DFT results

Hf2Mo3 (R-3m) was studied in LDA, where its DOS within ~0.2 eV of E_F equals 0.834 states/eV per atom.
Within r2SCAN, Y3In4Al2 (C2/m) (remark: doubtful) is found to have a DOS within ~0.2 eV of E_F of 0.333 states/eV per atom.
Within LDA, FeHfInRh (F-43m) (on the lattice of HfFeRhAl) is found to have a DOS within ~0.2 eV of E_F of 0.163 states/eV per atom, an average band velocity magnitude at E_F of 3.338 10⁵ m/s and a maximum site-projected spin moment of 0.000 Bohr magnetons.
AgBiCoIn (Pmn21) was studied in TM, where its DOS within ~0.2 eV of E_F equals 0.576 states/eV per atom.
molybdenum monocarbide (MoC) (P63/mmc) was studied in PBEsol, where its DOS within ~0.2 eV of E_F equals 0.337 states/eV per atom, its average band velocity magnitude at E_F equals 3.573 10⁵ m/s, its Voigt–Reuss–Hill shear modulus equals 87.16 GPa, its polycrystalline Young's modulus (Hill) equals 237.7 GPa, its relative energy E_rel vs. the WC-type polymorph equals 239.9 meV per atom and its Poisson's ratio (Hill) equals 0.363. Measurements on MoC (hexagonal) find a Poisson's ratio of 0.204.
Within AM05, Ni3Sb2 (Ibam) is found to have a DOS within ~0.2 eV of E_F of 0.479 states/eV per atom.
AgCu5Ni2 (Pmm2) (-3% uniaxial strain along [100]) was studied in TASK, where its DOS within ~0.2 eV of E_F equals 0.440 states/eV per atom.
Within PBEsol, Ni7Si (Fm-3m) (+1.2% uniaxial strain along [111]) is found to have a DOS within ~0.2 eV of E_F of 1.272 states/eV per atom, a DOS spin polarization near E_F of -63.77 %, a maximum site-projected spin moment of 0.600 Bohr magnetons, a strain energy per atom of 1.457 meV per atom and a uniaxial stress (tension positive) of 4.035 GPa.